Calculated properties

Task: estimate the r2SCAN result for MoPd9Ag2 (space group P4/mmm).
Answer: mean Bader basin volume (Mo) 13.2 Å³, mean Bader basin volume (Pd) 15.5 Å³ and mean Bader basin volume (Ag) 15.1 Å³

Q: What does r2SCAN give for triclinic Dy2Cu(SO4)2(TeO3)2 (space group #2)?
A: The elastic constant (C11) is 132 GPa, the elastic constant (C12) is 26.4 GPa, the elastic constant (C13) is 42.8 GPa, the elastic constant (C22) is 111 GPa, the elastic constant (C23) is 41.4 GPa and the elastic constant (C33) is 90.5 GPa.

Task: estimate the r2SCAN result for monoclinic LaRhGa2 (space group #11).
Answer: absorption of a small sphere in water (400 to 700 nm) 15 μm²/μm³ and absorption of a small sphere in water (700 to 1350 nm) 5.8 μm²/μm³

Task: estimate the r2SCAN result for orthorhombic Bi3InO7 (space group #20).
Answer: gap slope with pressure 9.5 meV/GPa, computed gap slope with log volume -1.12 eV, computed least direct gap slope with log volume -1.39 eV and hydrostatic bulk modulus 117 GPa

Q: What does r2SCAN give for ScMgPd4In2 (space group R-3m)?
A: The interband ε2 (0.5 eV) is 106, the interband ε2 (0.75 eV) is 39, the interband ε2 (1 eV) is 22, the interband ε2 (1.25 eV) is 12, the interband ε2 (1.5 eV) is 9.3 and the interband ε2 (2 eV) is 11.

Q: What does r2SCAN give for orthorhombic RaLa2H8 (space group #71)?
A: The nearest neighbours (H–H) is 2.28 Å, the nearest neighbours (La–H) is 2.41 Å and the nearest neighbours (Ra–H) is 2.68 Å.

Q: What does HSE06 give for MgV2O6 (space group Amm2)?
A: The computed least direct gap is 3.69 eV and the computed band gap with spin-orbit coupling is 3.66 eV.

Q: What does HSE06 give for orthorhombic Tl2MnF5·H2O (space group #63)?
A: The computed band gap is 3.38 eV.